First-principles data

Within LAK on r²SCAN geometries, an O atom (bonded to 1 In, 2 Ga and 1 Zn; 3.84 Å from the defect) at an O vacancy holding two H (charge +2; as one H on metal and a hydroxyl; the missing O was bonded to 3 Zn; nearest metals Zn at 1.8 Å, Zn at 2.2 Å, Zn at 2.5 Å, Zn at 3.2 Å and In at 3.7 Å) in amorphous InGaZnO4 (cooled at 270 K/ps) (remark: such values missed their lab check; a learned potential made the glass) is found to have a ¹⁷O NMR quadrupolar coupling parameter C_Q of 3.28 MHz.